Calculated properties

Crystal  Symmetry  Case  Theory  Result
Ba$_3$AsClBr$_2$  P4/mmm, tetragonal  using the Sr$_3$AsClBr$_2$ cell parameters  LDA  VRH shear modulus G 19.14 GPa; VRH-averaged elastic modulus E 52.31 GPa; C11 165.4 GPa; C12 16.92 GPa; C13 14.66 GPa
CaRhFeP2  I-4m2  -  MACE-MPA-0 (machine-learned potential)  VRH shear modulus G 56.89 GPa; VRH-averaged elastic modulus E 134.8 GPa; C11 210.1 GPa; C12 49.97 GPa; C13 38.62 GPa; C33 67.24 GPa